First-principles data

* CsRbTeBr6 (space group F-43m): PET-OMAD-S (machine-learned potential) transverse sound velocity vt of the polycrystalline aggregate 1.050 km/s, ΘD (elastic) 107.2 K
* InGa3P2As2 (space group Fmm2): SevenNet-0 (machine-learned potential) transverse sound velocity vt of the polycrystalline aggregate 2.418 km/s, ΘD (elastic) 281.6 K
* ordered Si₀.₁₂₅Ge₀.₈₇₅ (space group P-43m, no. 215): PET-OMat-S (machine-learned potential) transverse sound velocity vt of the polycrystalline aggregate 3.075 km/s, ΘD (elastic) 352.9 K
* Mg₆SbPAs₂ (space group Fmm2, no. 42): PET-OMat-S (machine-learned potential) transverse sound velocity vt of the polycrystalline aggregate 2.958 km/s, ΘD (elastic) 334.6 K
* CsRbZrF₆ (space group P3m1, no. 156): PET-MAD-S 1.6 (machine-learned potential) transverse sound velocity vt of the polycrystalline aggregate 1.780 km/s, ΘD (elastic) 223.6 K
* Cd₁₂S₉TeSe₂ (space group P31m, no. 157): Stillinger-Weber (force field) transverse sound velocity vt of the polycrystalline aggregate 2.684 km/s, ΘD (elastic) 299.1 K
* ordered LiBr₀.₂₅Cl₀.₇₅ (space group Pm-3m, no. 221): r2SCAN transverse sound velocity vt of the polycrystalline aggregate 3.022 km/s, ΘD (elastic) 381.4 K
* RuIrPtNiAl₄ (space group Pmmm, no. 47): PET-OMat-S (machine-learned potential) transverse sound velocity vt of the polycrystalline aggregate 2.899 km/s, ΘD (elastic) 405.8 K
* Al₄SiO₈ (space group C2/m, no. 12): PBEsol transverse sound velocity vt of the polycrystalline aggregate 5.587 km/s, ΘD (elastic) 870.3 K
* Cd₂Zn₂SnGeO₈ (space group Pmm2, no. 25): PBEsol transverse sound velocity vt of the polycrystalline aggregate 2.529 km/s, ΘD (elastic) 366.7 K
* LiCa2Mg2B3N6 (space group Fmmm): PBEsol transverse sound velocity vt of the polycrystalline aggregate 3.937 km/s, ΘD (elastic) 586.8 K
* MoW₂C₃ (space group R32, no. 155): PET-MAD-S 1.6 (machine-learned potential) transverse sound velocity vt of the polycrystalline aggregate 3.995 km/s, ΘD (elastic) 601.4 K
* ScVTa₂O₈ (space group Imm2, no. 44): MACE-MPA-0 (machine-learned potential) transverse sound velocity vt of the polycrystalline aggregate 3.626 km/s, ΘD (elastic) 528.5 K
* Zn₃CdTeSe₂S (space group Cm, no. 8): Stillinger-Weber (force field) transverse sound velocity vt of the polycrystalline aggregate 2.464 km/s, ΘD (elastic) 281.5 K
* ordered Hf₀.₅Ti₀.₅N (space group P4/mmm, no. 123): r2SCAN transverse sound velocity vt of the polycrystalline aggregate 4.297 km/s, ΘD (elastic) 643.9 K
* SnSi₅ (space group P2₁/m, no. 11): PET-MAD-S 1.6 (machine-learned potential) transverse sound velocity vt of the polycrystalline aggregate 3.790 km/s, ΘD (elastic) 445.1 K
* ordered Sn₀.₅Si₀.₅C (space group P-4m2, no. 115): MACE-MPA-0 (machine-learned potential) transverse sound velocity vt of the polycrystalline aggregate 3.980 km/s, ΘD (elastic) 556.4 K
* AlIn3N4 (space group P-43m): MACE-MPA-0 (machine-learned potential) transverse sound velocity vt of the polycrystalline aggregate 3.088 km/s, ΘD (elastic) 421.6 K
* CaSbAsO₆ (space group P312, no. 149): MACE-MPA-0+D3(BJ) (machine-learned potential) transverse sound velocity vt of the polycrystalline aggregate 3.563 km/s, ΘD (elastic) 508.1 K
* Zn7Hg2S3Te6 (space group Cm): PET-OMat-S (machine-learned potential) transverse sound velocity vt of the polycrystalline aggregate 1.893 km/s, ΘD (elastic) 207.8 K
* Y₂ScAlN₄ (space group Cm, no. 8): PBE transverse sound velocity vt of the polycrystalline aggregate 3.340 km/s, ΘD (elastic) 449.1 K
* ScIn₃O₆ (space group Pc, no. 7): MACE-MPA-0 (machine-learned potential) transverse sound velocity vt of the polycrystalline aggregate 3.279 km/s, ΘD (elastic) 470.6 K
* Mg₃Zn₂CdS₃Se₃ (space group Cm, no. 8): PET-MAD-S 1.6 (machine-learned potential) transverse sound velocity vt of the polycrystalline aggregate 2.416 km/s, ΘD (elastic) 280.8 K
* AlInSc2O6 (space group R3): SevenNet-l3i5 (machine-learned potential) transverse sound velocity vt of the polycrystalline aggregate 4.088 km/s, ΘD (elastic) 604.8 K
* B₄SbAs₃ (space group P-43m, no. 215): PBEsol transverse sound velocity vt of the polycrystalline aggregate 4.535 km/s, ΘD (elastic) 606.5 K
* Mg₂SiGeP₄ (space group I-4, no. 82): r2SCAN transverse sound velocity vt of the polycrystalline aggregate 3.723 km/s, ΘD (elastic) 445.7 K
* FeCo4 (space group I4/mmm): PBE transverse sound velocity vt of the polycrystalline aggregate 3.120 km/s, ΘD (elastic) 466.4 K
* Pd₃PtS₄ (space group Fmmm, no. 69): PET-OMat-S (machine-learned potential) transverse sound velocity vt of the polycrystalline aggregate 1.853 km/s, ΘD (elastic) 232.7 K
* ordered InSb₀.₂₅As₀.₇₅ (space group P-43m, no. 215): PET-OMat-S (machine-learned potential) transverse sound velocity vt of the polycrystalline aggregate 2.070 km/s, ΘD (elastic) 217.9 K
* TaNb5Fe7 (space group R3m): SevenNet-l3i5 (machine-learned potential) transverse sound velocity vt of the polycrystalline aggregate 2.628 km/s, ΘD (elastic) 363.1 K
* L12 CuPt₃ (space group Pm-3m, no. 221): revPBE transverse sound velocity vt of the polycrystalline aggregate 1.816 km/s, ΘD (elastic) 247.0 K
* TiV₂W₃N₆ (space group Imm2, no. 44): MACE-MPA-0 (machine-learned potential) transverse sound velocity vt of the polycrystalline aggregate 3.708 km/s, ΘD (elastic) 583.2 K